B2GP-PLYP-D3(BJ)//ωB97X-D3(BJ) predicts that the gas-phase dissociative ionization e⁻ + BCl2(AsH3) → BCl(AsH3)⁺ + Cl + 2 e⁻ (remark: not checked against measurements) has a reaction threshold energy from thermochemistry at 0 K of 11.02 eV.
PBE0-D3(BJ)//ωB97X-D3(BJ) gives the gas-phase dissociative electron attachment e⁻ + GeCl(OH)2 → Ge(OH)2⁻ + Cl (remark: not checked against measurements) a reaction threshold energy from thermochemistry at 0 K of 1.83 eV.
r2SCAN-D4//ωB97X-D3(BJ) predicts that the gas-phase dissociative electron attachment e⁻ + In(NMe2)3 → In(NMe2)2⁻ + NMe2 (remark: not checked against measurements) has a reaction threshold energy from thermochemistry at 0 K of 0.00 eV.
ωB97M-V//ωB97X-D3(BJ) predicts that the gas-phase dissociative ionization e⁻ + Mo(Me-amd) → Mo⁺ + Me-amd + 2 e⁻ (Me-amd: N,N'-dimethylacetamidinato) (remark: not checked against measurements) has a reaction threshold energy from thermochemistry at 0 K of 9.61 eV.
ωB97M-V//ωB97X-D3(BJ) gives the gas-phase ion-pair formation e⁻ + TaCl4(StBu) → TaCl3(StBu)⁺ + Cl⁻ + e⁻ (remark: not checked against measurements) a reaction threshold energy from thermochemistry at 0 K of 6.59 eV.
PBE0-D3(BJ)//ωB97X-D3(BJ) gives the reaction C2H5F(g) + e⁻ → C2H5⁺(g) + F(g) + 2e⁻ (parent molecule: fluoroethane) a reaction threshold energy from thermochemistry at 0 K of 12.85 eV.
B2GP-PLYP-D3(BJ)//ωB97X-D3(BJ) gives the gas-phase dissociative ionization e⁻ + nPrSH → CH2CH2SH⁺ (rearranged) + CH3 + 2 e⁻ (parent molecule: 1-propanethiol) (remark: not checked against measurements) a reaction threshold energy from thermochemistry at 0 K of 10.35 eV.
r2SCAN-D4//ωB97X-D3(BJ) predicts that the gas-phase dissociative ionization e⁻ + As(SiMe3)Cl2 → AsCl2⁺ + SiMe3 + 2 e⁻ (remark: not checked against measurements) has a reaction threshold energy from thermochemistry at 0 K of 11.22 eV.
CCSD(T)//ωB97X-D3(BJ) gives the gas-phase dissociative ionization e⁻ + InMe2(OH2) → InMe(OH2) + CH3⁺ + 2 e⁻ (remark: not checked against measurements) a reaction threshold energy from thermochemistry at 0 K of 10.90 eV.
CCSD(T)//ωB97X-D3(BJ) predicts that the gas-phase dissociative electron attachment e⁻ + HfCl2(NMe2) → HfCl2 + NMe2⁻ (remark: not checked against measurements; spin-contaminated) has a reaction threshold energy from thermochemistry at 0 K of 3.59 eV.
r2SCAN-D4//ωB97X-D3(BJ) predicts that the gas-phase dissociative ionization e⁻ + MoCl2(NH2) → MoCl2⁺ + NH2 + 2 e⁻ (remark: not checked against measurements) has a reaction threshold energy from thermochemistry at 0 K of 12.10 eV.
r2SCAN-D4//ωB97X-D3(BJ) gives the gas-phase dissociative ionization e⁻ + ScCl3(OMe2) → ScCl2(OMe2)⁺ + Cl + 2 e⁻ (remark: not checked against measurements) a reaction threshold energy from thermochemistry at 0 K of 11.23 eV.
ωB97M-V//ωB97X-D3(BJ) gives the gas-phase dissociative electron attachment e⁻ + AlMe2(NCO) → AlMe2 + NCO⁻ (remark: not checked against measurements) a reaction threshold energy from thermochemistry at 0 K of 2.04 eV.
B2GP-PLYP-D3(BJ)//ωB97X-D3(BJ) predicts that the gas-phase DI process e⁻ + Zr(OH)4 → 2e⁻ + Zr(OH)3⁺ + OH (remark: not checked against measurements) has a reaction threshold energy from thermochemistry at 0 K of 11.75 eV.
r2SCAN-D4//ωB97X-D3(BJ) gives the gas-phase dissociative ionization e⁻ + AlMe2(NH3) → AlMe(NH3)⁺ + CH3 + 2 e⁻ (remark: not checked against measurements) a reaction threshold energy from thermochemistry at 0 K of 8.43 eV.
PBE0-D3(BJ)//ωB97X-D3(BJ) predicts that the gas-phase dissociative electron attachment e⁻ + GeH2MeCl → GeH2Me⁻ + Cl (remark: not checked against measurements) has a reaction threshold energy from thermochemistry at 0 K of 2.88 eV.
PBE0-D3(BJ)//ωB97X-D3(BJ) predicts that the gas-phase dissociative electron attachment e⁻ + n-C3F7I → CF2ICF2⁻ (as loosely held pieces) + CF3 (parent molecule: heptafluoro-1-iodopropane) (remark: not checked against measurements) has a reaction threshold energy from thermochemistry at 0 K of 0.60 eV.
ωB97M-V//ωB97X-D3(BJ) predicts that the reaction SiH3(OAc)(g) + e⁻ → SiH2(OAc)⁺(g) + H(g) + 2e⁻ (remark: not checked against measurements) has a reaction threshold energy from thermochemistry at 0 K of 9.87 eV.
ωB97M-V//ωB97X-D3(BJ) gives the reaction ZrF4(AsH3)(g) + e⁻ → ZrF3(AsH3)⁺(g) + F(g) + 2e⁻ (remark: not checked against measurements) a reaction threshold energy from thermochemistry at 0 K of 12.97 eV.
CCSD(T)//ωB97X-D3(BJ) predicts that the reaction ZrOCl2(g) + e⁻ → ZrCl2⁺(g) + O(g) + 2e⁻ (remark: not checked against measurements) has a reaction threshold energy from thermochemistry at 0 K of 14.97 eV.
PBE0-D3(BJ)//ωB97X-D3(BJ) gives the gas-phase DEA reaction C2HCl3 + e⁻ → CHClCCl + Cl⁻ (parent molecule: trichloroethylene) (remark: not checked against measurements) a reaction threshold energy from thermochemistry at 0 K of 0.26 eV.
r2SCAN-D4//ωB97X-D3(BJ) gives the gas-phase ion-pair formation e⁻ + ReF2 → ReF⁺ + F⁻ + e⁻ (remark: not checked against measurements) a reaction threshold energy from thermochemistry at 0 K of 10.35 eV.
B2GP-PLYP-D3(BJ)//ωB97X-D3(BJ) gives the gas-phase dissociative ionization e⁻ + Rh(OMe)3 → Rh(OMe)2⁺ (rearranged) + OCH3 + 2 e⁻ (remark: not checked against measurements) a reaction threshold energy from thermochemistry at 0 K of 9.33 eV.
PBE0-D3(BJ)//ωB97X-D3(BJ) predicts that the gas-phase dissociative ionization e⁻ + Ru(dmbd)(CO)2 → Ru(dmbd)(CO) + CO⁺ + 2 e⁻ (dmbd: 2,3-dimethylbutadiene) (remark: not checked against measurements) has a reaction threshold energy from thermochemistry at 0 K of 15.96 eV.